wurtzite Zn0.67Mg0.33O with Ca on 16.7% of the cation sites, stress-free, one quasi-random Zn24Mg16Ca8O48 cell / DFT-r2SCAN (remark: the same calculation in r2SCAN+rVV10 missed its lab check) / optical dielectric constant normal to the c-axis 3.48 / electronic dielectric constant along [0001] 3.53
wurtzite GaN with Nd on 33.3% of the cation sites, stress-free, one quasi-random Ga32Nd16N48 cell / DFT-PBEsol (remark: the same calculation in r2SCAN+rVV10 missed its lab check) / optical dielectric constant normal to the c-axis 7.29 / electronic dielectric constant along [0001] 7.28
wurtzite Al0.67Sc0.33N with Ca on 4.17% of the cation sites and Hf on 4.17% of the cation sites, stress-free, one quasi-random Al28Sc16Hf2Ca2N48 cell / r2SCAN+rVV10 (remark: this method missed its lab check) / optical dielectric constant normal to the c-axis 5.13 / electronic dielectric constant along [0001] 5.38